Simulation summary

[r²SCAN+rVV10] Na2MnGeS4 (I-4): largest spin moment on one atom = 4.294 μB
[DFT-HSE06] tetragonal tricopper silicide (P4/mmm): density of states within about 0.4 eV of the Fermi level = 0.238 states/eV per atom
[vdW-DF3-opt1] rhombohedral Ca2Cu3Sn (R-3m), keeping the Ca2Pt3Sn lattice: density of states within about 0.2 eV of the Fermi level = 0.442 states/eV per atom
[PET-OMat-S (machine-learned potential)] Ca2RhCuGa (Imm2), at 0.5 GPa: volume = 21 Å³/atom
[DFT-HSE06] orthorhombic AlIn4P4Sb (Imm2), uniaxially strained by +1.5% along [010], zero transverse strain: mean distance to the nearest neighbour = 2.553 Å, shortest distance from P to its first shell of neighbours = 2.436 Å, longest distance from P to its first shell of neighbours = 2.587 Å
[DFT-HSE06] rhombohedral AsGa3InP3 (R3m), under biaxial strain of -1.5% in the (0001) plane: calculated smallest direct gap = 1.191 eV, energy relative to the unstrained cell = 5.553 meV/atom, mean in-plane stress, positive in tension = -2.723 GPa
[r²SCAN+SOC] ScZrN (P-6m2), -0.75% biaxial strain in the (11-20) plane: density of states within about 0.2 eV of the Fermi level = 0.331 states/eV per atom, energy relative to the unstrained cell = 1.561 meV/atom, mean in-plane stress, positive in tension = -2.116 GPa
[DFT-HSE06] monoclinic CuGaSTe (Cc): calculated band gap = 1.6 eV
[PET-MAD-S 1.6 (machine-learned potential)] YZrCu2Al2 (P-6m2) (remark: without LO-TO splitting): highest zone-center phonon = 314 cm-1
[PBEsol+D4] MgSe (P42/mnm), -0.8% biaxial strain in the (100) plane: calculated band gap = 2.6 eV [lab value: unstrained MgSe (zinc blende, F-43m): band gap 4.05 eV (300 K)]
[PET-OMat-S (machine-learned potential)] HgCu2Bi (Pmmn) (remark: without LO-TO splitting): highest zone-center phonon = 203 cm-1
[DFT-PBEsol] orthorhombic C3GeNb3Sn (Amm2): volume = 17 Å³/atom
[DFT-PBEsol] orthorhombic Ir3Ru3W2 (Amm2): volume = 14 Å³/atom
[EAM (force field)] trigonal Al3Co2 (P-3m1): bulk modulus = 143 GPa
[DFT-HSE06] cubic LaMoO6Ra2 (Fm-3m): calculated band gap = 0.0 eV
[WC] tetragonal AlAu2BaZn (I-4m2): density of states within about 0.2 eV of the Fermi level = 0.520 states/eV per atom